Calculated properties

Task: estimate the r2SCAN+rVV10 result for Cu2Sn3SiN4 in P21.
Answer: formation enthalpy -0.2 eV/atom

Task: estimate the r2SCAN+U result for Ni2SiO5 in P-1.
Answer: formation enthalpy -1.7 eV/atom

Task: estimate the DFT-r2SCAN result for Na3In2 in P4_132.
Answer: formation enthalpy -0.2 eV/atom

Task: estimate the r2SCAN+rVV10 result for MoSi2O7 in P2_1.
Answer: formation enthalpy -2.6 eV/atom

Q: What does r2SCAN+U+rVV10 give for CoTa2O7 in C2/m?
A: The formation enthalpy is -2.5 eV/atom.

Task: estimate the DFT-r2SCAN result for BaCaPtAs2 in Cmc21.
Answer: formation enthalpy -1.2 eV/atom

Q: What does DFT-r2SCAN give for V4Mn2C3 in P4/mmm?
A: The formation enthalpy is -0.4 eV/atom.

Task: estimate the DFT-r2SCAN result for BiVO4 in P3_121.
Answer: formation enthalpy -2.0 eV/atom

Task: estimate the DFT-r2SCAN result for Sr3Nb2CS4 in P2/m.
Answer: formation enthalpy -1.8 eV/atom

Task: estimate the DFT-r2SCAN result for Ti4ON4 in Cm.
Answer: formation enthalpy -2.1 eV/atom

Task: estimate the DFT-r2SCAN result for NiB8 in Imma.
Answer: formation enthalpy 0.0 eV/atom

Q: What does DFT-r2SCAN give for CaY2HfSe6 in Imma?
A: The formation enthalpy is -2.0 eV/atom.

Q: What does r2SCAN+U give for Sr4NiO5 in P-3m1?
A: The formation enthalpy is -2.5 eV/atom.

Task: estimate the r2SCAN+rVV10 result for mixed-valence perovskite CsAuBr3.
Answer: formation enthalpy -1.0 eV/atom

Q: What does DFT-r2SCAN give for Co2Ge3 in P-3m1 (no spin)?
A: The formation enthalpy is 0.1 eV/atom.

Q: What does DFT-r2SCAN give for V8Rh in I4/mmm?
A: The formation enthalpy is -0.2 eV/atom.